Computed values

* Nb₂PS₁₀ (P2₁2₁2), Se incorporated on the S sublattice, Wyckoff 4c, x = 0.17, y = 0.11, z = 0.6, in the chemical potential limit that most favors the defect: r2SCAN+rVV10 with HSE06 band edges formation energy with Fermi level at valence band top (charge 0) 0.17 eV, formation energy with Fermi level at valence band top (charge -1) 2.40 eV, formation energy with Fermi level at valence band top (charge -2) 4.73 eV
* Ca4Ti4O11 (P1): r2SCAN+U nearest neighbours (Ti–O) 1.84 Å, nearest neighbours (Ca–O) 2.31 Å
* SrHfSi3O9 (P-6c2), Sr vacancy: HSE06 (remark: further charges may be stable) transition level above valence band (-1/-2) 0.88 eV, transition level below conduction band (-1/-2) 5.66 eV
* Zn₃P₂S₈ (P4̄n2), (001) surface plane, outermost layer a half-occupied layer of Zn, subsurface Zn and 2 S, from the bulk band edges: r²SCAN electron affinity 4.2 eV